Computed values

AlAs, Be-for-Al substitution (BeAl) | DD-RSH-CAM | nearest-neighbour Be–As distance, charge state -1 2.31 Å | off-center displacement of Be (charge state -1) 0.04 Å